Q: What does HSE06 give for an Y–vacancy defect pair (Y_Al–V_N) in aluminum nitride AlN (charge 0, spin 1/2, about Cs symmetry, nucleus: N with 4 Al at 1.87 to 1.90 Å, 3.68 Å from the atom with the most spin, mean of 2 alike)?
A: The a_iso(¹⁴N) is 16.4 MHz, the dipolar hyperfine coupling T of ¹⁴N (A∥ = A_iso + 2T) is 1.89 MHz, the net spin within the atom's Voronoi cell is 0.043 electrons, the local s-channel spin population (PAW-sphere projection) is 0.005 electrons and the p contribution to the site's PAW-sphere spin magnetisation is 0.024 electrons.